Simulation summary

r2SCAN+SOC gives SnSi₂O₆ [C222] (P = 2 GPa) a volume of 15.7 Å³ per atom.